Calculated properties

1. Y2TeSeF2 (C2/m): DFT-PBEsol bulk modulus K 67 GPa
2. AlKS2 (R-3m): WC bulk modulus K 58 GPa
3. Mg3Ca3Ge2O2 (Fmm2): DFT-PBEsol bulk modulus K 66 GPa
4. KNaAsH (P3m1): DFT-PBEsol bulk modulus K 17 GPa
5. AlHfBi (P4/nmm): PET-OMat-S (machine-learned potential) bulk modulus K 68 GPa
6. Si5CGe4 (I-4m2): GFN1-xTB (tight binding) bulk modulus K 95 GPa
7. RhNaS2 (R-3m): DFT-PBEsol bulk modulus K 72 GPa
8. MgTiNiCu (F-43m): DFT-PBEsol bulk modulus K 127 GPa
9. In6N2P3As (P3m1): MACE-MPA-0 (machine-learned potential) bulk modulus K 69 GPa
10. Zn2Eu3Ba (P4mm): PET-OMat-S (machine-learned potential) bulk modulus K 19 GPa
11. Cu2BaP2 (I4/mmm): DFT-r2SCAN bulk modulus K 71 GPa
12. GaAlIn2SSe3 (Cm): rVV10 bulk modulus K 30 GPa
13. Cd5S3Te2 (I-4m2): PET-OMAD-S+D3(BJ) (machine-learned potential) bulk modulus K 56 GPa
14. HgMn2Mg3Te6 (P3m1): DFT-PBEsol (remark: not the ground state) bulk modulus K 40 GPa
15. Ru2TaZr (P4/mmm): PET-OMat-S (machine-learned potential) bulk modulus K 197 GPa
16. Mg6Se4TeS (Cm): PET-OMat-S (machine-learned potential) bulk modulus K 44 GPa
17. Zn4TiHf3 (Im-3m): DFT-PBEsol bulk modulus K 127 GPa
18. Zr4CuSnC2 (P-6m2): MACE-MPA-0 (machine-learned potential) (remark: doubtful: the cell is unstable against strain in DFT) bulk modulus K 129 GPa
19. MgSrSe2 (R3m): PET-MAD-S 1.6 (machine-learned potential) bulk modulus K 52 GPa
20. NiCuAg3 (Cm): EAM (force field) bulk modulus K 117 GPa
21. OsLiF6 (P312): DFT-PBEsol bulk modulus K 27 GPa
22. VGeSb (I4mm): N12 bulk modulus K 129 GPa
23. Al3GaP3N (Amm2): GFN1-xTB (tight binding) bulk modulus K 72 GPa
24. Al2SrH2 (P-3m1): DFT-PBEsol bulk modulus K 44 GPa
25. Ti4BN3 (R-3m): DFT-PBEsol bulk modulus K 268 GPa
26. Sn3Au4GeAs4 (P1): SevenNet-l3i5 (machine-learned potential) bulk modulus K 44 GPa
27. Tl2CuAgS4 (I-42m): SevenNet-l3i5 (machine-learned potential) bulk modulus K 50 GPa
28. Al2SeS (Cm): PET-OMat-S+D3(BJ) (machine-learned potential) bulk modulus K 22 GPa
29. PbGe7 (R3): GFN1-xTB (tight binding) bulk modulus K 61 GPa
30. Cu4TiLi (F-43m): PET-OMAD-S (machine-learned potential) bulk modulus K 119 GPa
31. Bi4CdMgBa4 (Cm): SevenNet-l3i5 (machine-learned potential) bulk modulus K 20 GPa
32. Nb8V (I4/mmm): DFT-PBEsol bulk modulus K 182 GPa